Computed values

At the DFT-PBEsol level, the (001) surface plane of monoclinic ordered Hf₀.₅Ti₀.₅S₂ [P2₁, no. 4] (12.2 Å thick film) shows an electron affinity of 4.73 eV.
According to DFT-HSE06, the (100) surface plane of orthorhombic Ag₂SnS₂Te [Cmc2₁, no. 36] (6.1 Å thick film) has an electron affinity of 3.88 eV.
According to HSE03, the (010) surface of InGaAl3Sb5 [Cm] (4.4 Å film) has an electron affinity of 3.59 eV.
According to DFT (LDA), the (100) surface of BaSrSi [Pnma] (16.8 Å film) has an electron affinity of 0.67 eV.
According to DFT-PBEsol, the (100) surface plane of orthorhombic HgS [Pmn2₁, no. 31] (3.8 Å thick film) has an electron affinity of 4.16 eV.
According to r2SCAN+D3(BJ)-ATM, the (100) surface plane of tetragonal Rb₂CdF₂Cl₂ [I4/mmm, no. 139] (11.4 Å thick film) has an electron affinity of 2.01 eV.
At the DFT-r2SCAN level, the (010) surface plane of monoclinic Si₂GeN₄ [P2₁/m, no. 11] (7.4 Å thick film) shows an electron affinity of 4.68 eV.
According to DFT-PBEsol, the (11-20) surface of HgZnS2 [R3m] (7.9 Å film) has an electron affinity of 4.47 eV.
At the r2SCAN+D4 level, the (100) surface plane of tetragonal ordered In₀.₅Al₀.₅S [I4/mcm, no. 140] (11.7 Å thick film) shows an electron affinity of 5.08 eV.
At the r2SCAN+SOC level, the (111) surface of ceria (CeO2) [Fm-3m] (6.2 Å film) shows an electron affinity of 4.47 eV. Measurements on CeO2 (Fm-3m) find an electron affinity of 4 eV (from conduction band minimum versus vacuum).
At the vdW-DF-cx level, the (110) surface plane of cubic MgZrIrAl [F-43m, no. 216] (4.5 Å thick film) shows an electron affinity of 3.20 eV.
At the WC level, the (100) surface of SrTe2 [I4/mcm] (6.9 Å film) shows an electron affinity of 3.91 eV.